DFT results

Formula & Symmetry & Case & Method & Result \\
\hline
MnPt2 & I41/amd & - & DFT (PBEsol) & V/N 14.3 Å^3/atom \\
Sn$_{4}$Ta$_{4}$TeSe$_{3}$ & I4mm & under biaxial strain of -2% in the (001) plane & TASK & average DOS within approximately ±0.4 eV of the Fermi level 0.416 states/eV per atom \\